## Ti3Nb2Mo (P21/m), (211) surface
DFT-r2SCAN results
surface energy: 2.19 J/m2

## (061) MoTcTi surface (Cmcm, No. 63)
r2SCAN+rVV10 results
surface energy: 3.51 J/m2

## (01-15) CuPt-ordered AlAs2Ga surface
DFT-r2SCAN results
remark: may be polar
surface energy: 1.05 J/m2

## NaYIrO4 (Pnma), (101) surface
DFT-r2SCAN results
surface energy: 1.40 J/m2

## (0001) Au2Sb3 surface (P6_3/mmc, No. 194)
r2SCAN+D4 results
surface energy: 0.30 J/m2

## (110) GeTe4Tl2Zn surface (I-42m, No. 121)
r2SCAN+rVV10 results
surface energy: 0.31 J/m2

## V2IrC (P63/mmc), (10-10) surface
DFT-r2SCAN results
surface energy: 2.56 J/m2

## (10-11) Ca4NiO6 surface (R-3c, No. 167), spin polarization neglected
DFT-r2SCAN results
surface energy: 1.68 J/m2

## (201) Ge2NbZr2 surface (P4/mbm, No. 127)
DFT-r2SCAN results
surface energy: 1.97 J/m2

## (10-12) GaN3Zr4 surface (P6_3/mmc, No. 194)
DFT-r2SCAN results
surface energy: 2.06 J/m2

## (210) InNi2O4 surface (Fd-3m, No. 227)
DFT-r2SCAN results
surface energy: 1.38 J/m2

## AlI3Cl6 (C2/c), (11-1) surface
r2SCAN+rVV10 results
surface energy: 0.14 J/m2

## (010) AsO5P surface (P2_12_12_1, No. 19)
DFT-r2SCAN results
surface energy: 0.76 J/m2

## (110) Si3Ti4V surface (I4/mcm, No. 140)
DFT-r2SCAN results
surface energy: 2.35 J/m2

## (131) CsHgSbSe3 surface (Cmc2_1, No. 36)
r2SCAN+rVV10 results
remark: perhaps lowered by a distortion
surface energy: 0.29 J/m2

## (100) AuHf2Pd2 surface (Cmcm, No. 63)
DFT-r2SCAN results
surface energy: 1.90 J/m2

## (21-30) Ag3Y7 surface (P6_3mc, No. 186)
DFT-r2SCAN results
surface energy: 1.04 J/m2

## (01-1) CuInS5Zn3 surface (P1, No. 1)
r2SCAN+rVV10 results
surface energy: 0.56 J/m2

## (20-21) AsCNb2 MAX phase surface
DFT-r2SCAN results
surface energy: 1.92 J/m2

## Sc2CoSn6 (Cmmm), (130) surface, no spin
DFT-r2SCAN results
surface energy: 0.85 J/m2

## (110) cubic perovskite BaMoO3 surface (Pm-3m, No. 221)
DFT-r2SCAN results
surface energy: 1.40 J/m2

## (112) Al2PSb surface (I-42d, No. 122)
r2SCAN+rVV10 results
surface energy: 1.06 J/m2

## (110) Mg2Pd5Te surface (Pbam, No. 55)
DFT-r2SCAN results
surface energy: 0.97 J/m2

## Hf14ZrWO32 (P1), (10-1) surface
DFT-r2SCAN results
surface energy: 1.60 J/m2

## (131) GaO6Sm3 surface (Cmc2_1, No. 36)
DFT-r2SCAN results
surface energy: 1.33 J/m2

## (701) PrPt2Zn4 surface (P4_2/mnm, No. 136)
DFT-r2SCAN results
surface energy: 1.29 J/m2

## (113) As2InTe surface (P4/mmm, No. 123)
r2SCAN+rVV10 results
remark: perhaps lowered by a distortion
surface energy: 0.17 J/m2

## Hf4NiGe4 (Pnma), (120) surface, no spin
DFT-PBEsol results
surface energy: 1.74 J/m2

## (001) Ba2O4V surface (P2_1/c, No. 14)
DFT-r2SCAN results
surface energy: 0.59 J/m2

## Ta4MoS10 (Cmcm), (001) surface
r2SCAN+rVV10 results
surface energy: 0.19 J/m2

## BiSc3Te2 (Cmcm), (011) surface
r2SCAN+rVV10 results
surface energy: 0.94 J/m2

## (102) GeN4SiZn2 surface (P2_1, No. 4)
DFT-r2SCAN results
surface energy: 1.98 J/m2